Simulation summary

Er4Rh7Sb6 in Im-3m by r2SCAN → D(EF) with spin-orbit interaction 0.46 per eV per atom
C5H4ClIN4O in P21/c by r²SCAN+rVV10 → electric field gradient (EFG) Vzz at oxygen nuclei -14.3 ×10²¹ V/m², (Vxx − Vyy)/Vzz at the O site 0.81, magnitude of the O quadrupole coupling constant 8.83 MHz, position of the highest-frequency peak in the oxygen NQR spectrum 2.41 MHz, electric field gradient (EFG) Vzz at iodine nuclei 114 ×10²¹ V/m², (Vxx − Vyy)/Vzz at the I site 0.16
C3H6ClN3O4 in Cmc21 by r²SCAN+rVV10 → formation energy per atom -0.24 eV/atom
Rb3CaV2O8 in C2/m by r2SCAN → electron effective mass at 20° from [101] 12 m_e, electron effective mass along [010] 40 m_e